Computed values

Formula; Space group; System; Functional; Remark; Theoretical strength in shear τth (first local maximum of the Cauchy stress) [GPa]; Engineering shear strain γ at the ideal shear strength [%]; Δτ_ideal/τ_ideal(pure host) [%]
Si (silicon); Fd-3m; periodically ordered alloy containing 1 C_Si per 16 Si lattice sites, neutral Si15C supercell, space group F-43m, (111)[11-2] shear, all other stress components relaxed; DFT (PBEsol); "not checked against measurements; earlier instabilities weren't tested"; 5.99; 24.5; -10.7
AlN; P63mc; ordered alloy with As on 1 of 8 N sites, wurtzite structure, neutral Al8N7As cell of symmetry P3m1, in shear on (10-10) along [-12-10], other stresses relaxed; DFT (PBEsol); "not checked against measurements; earlier instabilities weren't tested"; 11.4; 26.2; -32.4